Calculated properties

| compound | space group | case | theory | remark | result |
|---|---|---|---|---|---|
| Mn2B3 | Cmcm | no spin | HSE12s | - | DOS near EF (about ±0.2 eV) 0.287 states/eV per atom |
| B4NP2As | Pmm2 | external pressure of 3 GPa | r²SCAN+D3(BJ) | - | V/N 13.5 Å3/atom |
| RbBaAs | P-62m | on the lattice of KBaAs | MS-B86bl | - | calculated bandgap energy 0.66 eV |
| ScMnNi4 | F-43m | - | r²SCAN | - | DOS near EF (about ±0.2 eV) 0.719 states/eV per atom; spin polarization near EF -64.07 %; largest local magnetic moment (spin contribution) 4.013 Bohr magnetons |
| C18H8S4 | P21/c | - | rVV10 | - | formation energy per atom -0.02 eV atom⁻¹ |
| CsLaGe2O6 | P4/mmm | - | HSE | - | calculated bandgap energy 1.02 eV |
| PtCoSn | C2/m | - | r²SCAN | - | net magnetic moment μ 0.48 μ_B/atom |
| Nb2Co2SiGe | P-4m2 | uniaxial strain ε = +2.4% along [001] | r²SCAN | - | V/N 15.1 Å3/atom |
| SrPdNiZn5 | Imm2 | - | r²SCAN | - | V/N 17.7 Å3/atom |
| Sc2Pd2Pb | P4/mbm | under biaxial strain of +1.5% in the (110) plane | r²SCAN | - | lattice parameter a 7.658 angstrom; length of lattice vector c 3.370 angstrom; mass per unit volume 8.572 g/cm^3; avg. NN distance rNN 2.824 angstrom; shortest center-to-vertex distance in the Pb coordination polyhedron 2.988 angstrom; largest Pb–ligand distance in the first coordination shell 3.370 angstrom |
| SnGe4Se3Te2 | I4mm | - | DFT-LDA | - | hole effective mass (harmonic mean over directions) 0.153 m_e |
| HfSi3C4 | Amm2 | atomic ordering with Pm symmetry | HSE | - | lattice parameter a 3.183 angstrom; lattice constant b 6.454 angstrom; length of lattice vector c 9.072 angstrom; mass per unit volume 5.538 g/cm^3; avg. NN distance rNN 1.916 angstrom |
| Ni2GaSnAl | P21/m | - | HSE | doubtful: it includes the strain energy of another functional's geometry | formation energy per atom -0.44 eV atom⁻¹ |
| Y6CuAuAl4 | I4/mmm | - | r²SCAN | - | mass per unit volume 5.399 g/cm^3; avg. NN distance rNN 3.094 angstrom; lattice parameter a 4.947 angstrom; length of lattice vector c 22.67 angstrom; average distance from the Y site to its first coordination shell 3.267 angstrom |
| Ge5Te7 | C2/m | - | r²SCAN | - | average distance from the Te site to its first coordination shell 2.864 angstrom |
| Zn4CdS3Se2 | R3m | - | r²SCAN | - | DOS near EF (about ±0.2 eV) 0.127 states/eV per atom |